DFT results

W₃Pd₃SiGe₂ in P6̄ | DFT-r2SCAN (remark: doubtful: it includes the strain energy of another functional's geometry) | E_mix (ref. WPdGe and WPdSi, both P6̄2m) -17.90 meV per atom